Crystal & Symmetry & Case & Functional & Remark & Result \\
\hline
B$_2$Te$_5$ & No. 87 & - & DFT (PBE) & doubtful & hole effective mass m$_h$* harmonically averaged over directions 0.611 m₀ \\
Mg$_2$CaHgO$_4$ & No. 160 & - & PBE+D3(BJ) & - & hole effective mass m$_h$* harmonically averaged over directions 1.407 m₀ \\
Bi$_2$Sb$_2$S$_3$Te$_3$ & No. 8 & -2% biaxial strain in the (010) plane & PBE+D3(BJ) & - & hole effective mass m$_h$* harmonically averaged over directions 0.124 m₀; E(ε) − E(0) 5.366 meV atom⁻¹; average in-plane stress (σ$_{xx}$ + σ$_{yy}$)/2 (tensile > 0) -1.567 GPa \\
CaHfTa$_2$O$_8$ & No. 3 & -0.8% uniaxial strain along [001] & optB88-vdW & doubtful & hole effective mass m$_h$* harmonically averaged over directions 2.529 m₀ \\
ordered GaSe$_{0.25}$S$_{0.75}$ & - & 2D slab, +1.6% uniaxial strain in its plane, at right angles to a shortest lattice vector & DFT (PBEsol) & doubtful & hole effective mass m$_h$* harmonically averaged over directions 2.608 m₀ \\
Li$_2$GeMoO$_6$ & No. 148 & - & optB88-vdW & - & hole effective mass m$_h$* harmonically averaged over directions 2.075 m₀ \\
Ge$_2$ZrTiO$_6$ & No. 99 & - & r2SCAN meta-GGA & - & hole effective mass m$_h$* harmonically averaged over directions 0.713 m₀ \\
YSc$_3$AlInN$_6$ & No. 25 & +1.6% uniaxial strain along [100] & DFT (PBEsol) & - & hole effective mass m$_h$* harmonically averaged over directions 0.459 m₀; E(ε) − E(0) 3.161 meV atom⁻¹; σ (uniaxial, tension positive) 5.538 GPa \\